Simulation summary

Task: estimate the HSE06+D3 result for a 2D sheet of monoclinic BiSbS3 (C2/m) (1L).
Answer: computed band gap 2.05 eV

Q: What does DFT (r2SCAN) give for hexagonal BaCaS2 (11-20) (P6_3/mmc) (6.2 Å thick film)?
A: The computed band gap is 2.34 eV.

Task: estimate the DFT (PBEsol) result for orthorhombic HfPd2Cu (100) (Pmmn) (9.1 Å thick film).
Answer: computed band gap 0.00 eV

Q: What does PBEsol+DMFT give for trigonal CrTiHfN3 (11-20) (P3m1) (9.2 Å thick film) (remark: not the ground state)?
A: The computed band gap is 0.00 eV.

Q: What does vdW-DF2 give for tetragonal Ru3Pt5 (110) (P4/mmm) (9.6 Å thick film)?
A: The computed band gap is 0.00 eV.

Task: estimate the LAK result for tetragonal AgZn2BO4 (100) (I-42m) (11.8 Å thick film).
Answer: computed band gap 1.14 eV

Task: estimate the hybrid DFT (HSE06) result for orthorhombic GaVO4 (110) (Cmcm) (13.8 Å thick film).
Answer: computed band gap 1.74 eV

Task: estimate the DFT (r2SCAN) result for Cs2BaCd2S4 (C2/m).
Answer: computed band gap 2.27 eV

Task: estimate the hybrid DFT (HSE06) result for triclinic ZrWTa2C4 (P-1).
Answer: computed band gap 0.00 eV

Task: estimate the HISS result for orthorhombic Ti2V2GaS8 (110) (Imm2) (4.8 Å thick film).
Answer: computed band gap 1.78 eV

Q: What does DFT (PBEsol) give for orthorhombic Hf3TiAu4 (Fmm2)?
A: The computed band gap is 0.00 eV.

Q: What does DFT (r2SCAN) give for monoclinic Y3Sc3In2N8 (P2/m)?
A: The computed band gap is 1.19 eV.